Computed values

NRb (space group C2/m) by r²SCAN -> enthalpy of formation -0.14 eV/atom
In<sub>2</sub>Mg<sub>3</sub>O<sub>12</sub>Si<sub>3</sub> (space group Ia-3d) by r²SCAN -> magnetization M 0.00 Bohr magnetons per atom
Fe<sub>3</sub>Sb<sub>2</sub> (space group P2<sub>1</sub>/m) by r2SCAN+rVV10 -> enthalpy of formation 0.06 eV/atom
O<sub>9</sub>V<sub>4</sub>Zn (space group P4/n) by HSE06 -> average altermagnetic spin splitting (HSE06) 0.044 eV